{"formula": "RuCuAl₄", "sg": "P4/mmm", "case": "Zn on the Al site, with 12.5% zinc", "xc": "DFT-r2SCAN", "electronic DOS in a window of about ±0.4 eV centered on the Fermi energy [states/eV per atom]": 0.331}
{"formula": "NbMoCN", "sg": "P3m1", "case": "neutral Nb vacancy, 36-atom cell", "xc": "RPBE", "electronic DOS in a window of about ±0.4 eV centered on the Fermi energy [states/eV per atom]": 0.302}
{"formula": "CuO (cupric oxide)", "sg": "F4̄3m", "xc": "DFT-r2SCAN", "electronic DOS in a window of about ±0.4 eV centered on the Fermi energy [states/eV per atom]": 1.041}
{"formula": "face-centered cubic silver", "xc": "DFT-PBEsol", "remark": "doubtful", "electronic DOS in a window of about ±0.4 eV centered on the Fermi energy [states/eV per atom]": 0.299}
{"formula": "TiNbSi4", "sg": "Amm2", "xc": "DFT-PBEsol", "electronic DOS in a window of about ±0.4 eV centered on the Fermi energy [states/eV per atom]": 0.405}
{"formula": "Hf2CoPt3Si4", "sg": "Cm", "xc": "DFT-PBEsol", "electronic DOS in a window of about ±0.4 eV centered on the Fermi energy [states/eV per atom]": 0.517}
{"formula": "FeB-type hafnium monosilicide", "xc": "r²SCAN+D3(BJ)-ATM", "electronic DOS in a window of about ±0.4 eV centered on the Fermi energy [states/eV per atom]": 0.254}
{"formula": "Ti₃IrSi₄", "sg": "Pm", "xc": "RPBE", "electronic DOS in a window of about ±0.4 eV centered on the Fermi energy [states/eV per atom]": 0.538}